Calculated properties

formula; symmetry; case; functional; remark; result
Si–Ge oxidation by H2O2(aq) in SiGe modeled as the SiH2(GeH3)-GeH3 cluster; -; 2 extra explicit H2O, [etchant] = 1 M, multistep oxidation pathway; PBE0-D3(BJ)/SMD//B3LYP-D4; "this method missed its lab check; ωB97M-V's barriers for Ge and SiGe are far above those from measured etch rates"; "Δ‡G at 25 °C (greatest increase from the reactants or any preceding local minimum) 116.3 kJ/mol; log10 of the Eyring rate constant per bond (s⁻¹) at 25 °C and 1 M etchant -7.6"
diamond (C); -; palladium at a substitutional site (Pd_{C}), μ_tot(q = +1) = 1 μB, μ_tot(q = 0) = 2 μB; HISS; the spin is unsure; "configuration-coordinate difference ΔQ between the q = +1 and q = 0 equilibrium geometries 1.48 amu^½ Å; largest shift in atomic position between the relaxed +1 and 0 charge states 0.12 Å"
GaInO4Zn; P2/m, #10; defect pair of a zinc-on-gallium antisite defect and an oxygen vacancy defect (Zn_{Ga}–Vac_{O}), Ga and Zn ordered in rows, charge 0, spin 1/2, on the O site with 2 Ga and 2 Zn at a mean 1.99 Å, about Cs symmetry, nucleus: O with 2 Ga at 1.87 to 1.95 Å and 2 Zn at 2.05 to 2.21 Å, 2.21 Å from the atom with the most spin, mean of 2 alike; PBEsol on HSE06 geometries; this charge is never the stable one; "¹⁷O isotropic hyperfine coupling constant -56.6 MHz; ¹⁷O dipolar hyperfine coupling T (A∥ = a_iso + 2T) -4.43 MHz; integrated spin magnetization in the atom's Voronoi volume 0.039 electrons"
α-cristobalite SiO2(101) with 4.9 single silanols per nm²; -; "band of the C-C stretch of CH3 bonded to C (mixed with the rock of CH3 bonded to C; one mode per cell) at the reacting site before the step O-Ru(EtCp)* + N2H4 → O-Ru(NHNH2)* + EtCpH (earlier: Ru(EtCp)(dmpd) binds at O-H and loses dmpd as Hdmpd; dmpd = 2,4-dimethylpentadienyl), 1.6 nm² cell"; GGA-PBEsol; "not checked against measurements; another conformer than in r2SCAN+rVV10"; IR intensity per cell from the dynamic dipole normal to the surface 1.0 km/mol
amorphous In-Zn oxide (In:Zn = 2:1); -; "Zn atom (neighbours O at 1.96, 1.97, 2.01 and 2.02 Å; nearest metal Zn at 2.75 Å; 2.35 Å from the defect) at interstitial H (charge +1; as a hydroxyl; nearest metals Zn at 2.3 Å, In at 2.6 Å, In at 2.7 Å, In at 2.7 Å and In at 2.8 Å)"; HSE06 ΔSCF on r2SCAN geometries; "not checked against measurements; a learned potential made the glass; the structure isn't a minimum in HSE06; without the cell's charged background, about 0.2 eV higher per unit of positive charge"; ΔBE(Zn 2p) relative to the Zn mean in the defect-free film 0.42 eV
wurtzite GaN; P63mc, #186; defect pair of a substitutional beryllium impurity at the gallium site and a nitrogen vacancy defect (Be_{Ga}–Vac_{N}), μ_tot(q = +1) = 1 μB, μ_tot(q = 0) = 0 μB; HISS; "one charge is never the lowest (negative U); such values missed their lab check"; "photon energy of vertical emission on electron capture at charge +1, if radiative 1.61 eV; vertical defect-to-conduction-band transition energy, initial charge 0 3.71 eV; vertical PL energy, valence band hole captured by the defect at q = 0 0.35 eV; optical ionization energy (vertical) for hole detrapping from charge +1 2.44 eV"
Sr-deficient perovskite SrZrO3 with 1 Sr-site vacancy and 2 Sr-site Bi per 8 f.u.; -; min-energy config. found, stress = 0, SG Pm, axes apc ≤ bpc ≤ cpc; r2SCAN+rVV10; "this method missed its lab check; the cell is polar, so this may be a frozen ferroelectric's response"; "soft-mode frequency (E ∥ a) 67 cm⁻¹; soft-mode wavenumber along b 221 cm⁻¹; soft-mode frequency along the c axis 60 cm⁻¹; soft-mode share of the a-axis lattice permittivity 0.12; b-axis soft-mode contribution normalized to the b-axis ionic dielectric constant 0.19; soft-mode dielectric strength normalised to the sum over all polar phonons (E ∥ c) 0.12"
AbA BcB-stacked Janus bilayer WSSe (S-W-Se/Se-W-S); -; P⊥ = 2 GPa, sites bottom → top, anions uppercase; rev-vdW-DF2; not checked against measurements; "valence-band maximum (VBM) vs. vacuum above the slab -5.824 eV; CBM energy referenced to the top-surface vacuum level -4.490 eV"